Simulation summary

Within GGA-PBEsol, zinc-blende CdTe (F4̄3m) (+1% isotropic strain within the (001) plane) is found to have an electron band mass of 0.05 m0. Measurements on unstrained CdTe (F-43m) find an electron mass of 0.11 m_e (density-of-states).